DFT results

## a single Sb adatom on Zn(0001)
r2SCAN+rVV10 results
nearest-neighbor Zn distance at the saddle point of the minimum-barrier hop: 2.62 angstrom
elevation above the unadsorbed surface's outermost atom at the activated state of the easiest hop: 2.18 angstrom
q_Bader(TS), lowest-barrier hop: -0.24 e
magnitude of the adatom's Hirshfeld spin moment at the transition state of the lowest-barrier hop: 0.00 μ_B